Calculated properties

Hf4Zr2Mo2ON in I4/mmm; DFT-r2SCAN; bulk modulus 173 GPa
MnZnAl2Sb2Te2 in R3m; r²SCAN+rVV10; bulk modulus 52 GPa
Y2MoRu3 in R-3m; DFT-r2SCAN; bulk modulus 165 GPa
Y2Co3Al9 in Cmcm; DFT-r2SCAN; bulk modulus 120 GPa
Cu3GeTa2NbO11 in C2/c; r²SCAN+U; bulk modulus 217 GPa
InAlP2 in Pmn21; DFT-r2SCAN; bulk modulus 79 GPa
K2Hg3Cd3Po4Te3 in P3; r²SCAN+rVV10; bulk modulus 29 GPa
Mo6B5 in Amm2; DFT-PBEsol; bulk modulus 314 GPa
Cs2CdGeTe4 in Pca21; r²SCAN+rVV10; bulk modulus 17 GPa
SnO2 (tin(IV) oxide) in I4/m; r²SCAN+rVV10; bulk modulus 111 GPa; vs measured: SnO2 (cassiterite (rutile structure), P42/mnm): bulk modulus 212.3 GPa (298 K, adiabatic)
RuO2 (ruthenia) in Pbcn; r²SCAN+rVV10; bulk modulus 257 GPa; vs measured: RuO2 (phase not stated): bulk modulus 270 GPa (single crystal, isothermal, K' assumed 4, diamond anvil cell XRD)
Co2NiGaSn2 in Cmmm; DFT-r2SCAN; bulk modulus 123 GPa
Pb4NiS4 in P-43m; DFT-r2SCAN; bulk modulus 43 GPa
SrNiBN in P4/nmm; DFT-r2SCAN; bulk modulus 115 GPa
Ca4DyO5 in P63/mmc; DFT-r2SCAN; bulk modulus 123 GPa
Re3Ru4Pt in P-6m2; DFT-r2SCAN; bulk modulus 358 GPa
CaDy3WMn3B16 in Pm; DFT-r2SCAN; bulk modulus 202 GPa
VRuIr6 in Fm-3m; DFT-r2SCAN; bulk modulus 353 GPa
PbBi3 in C2/m; r²SCAN+rVV10; bulk modulus 32 GPa
Sr3Ca6Sn2GeS12 in Pmm2; r²SCAN+rVV10; bulk modulus 57 GPa
TaMoNiBe3 in R3m; DFT-r2SCAN; bulk modulus 204 GPa
KLaNi4P4 in P4/nmm; DFT-r2SCAN; bulk modulus 64 GPa
HfCoSn in P-62m; DFT-r2SCAN; bulk modulus 149 GPa
Zr3N12Te4 in P4/nbm, nonmagnetic calculation; DFT-r2SCAN; bulk modulus 156 GPa
Cs5NiO2(O2)2 in P-1; r²SCAN+U; bulk modulus 28 GPa
MgNi2Pb in Fm-3m; DFT-r2SCAN; bulk modulus 113 GPa
TiNb2SbTe6 in Fmm2; DFT-r2SCAN; bulk modulus 90 GPa
V2CAs in P63/mmc; DFT-r2SCAN; bulk modulus 216 GPa
MnNi2Al3 in Cmmm; DFT-r2SCAN; bulk modulus 142 GPa
Bi2Sb2TeSe5S2 in Cm; r²SCAN+rVV10; bulk modulus 28 GPa
half-Heusler ZrIrAs; DFT-r2SCAN; bulk modulus 170 GPa
Mg2CdN2 in I4/mmm; DFT-r2SCAN; bulk modulus 85 GPa